Simulation summary

α-quartz GeO₂ in P3₁21, #152, germanium–oxygen divacancy (Va(Ge)–Va(O)), charge +1, spin 1/2, about C1 symmetry, nucleus: Ge with 4 O at 1.74 to 1.77 Å, 1.77 Å from the atom with the most spin by r²SCAN on HSE06 geometries → quadrupole coupling eQVzz/h of ⁷³Ge 9.31 MHz, net spin on the atom (in its Voronoi cell) -0.008 electrons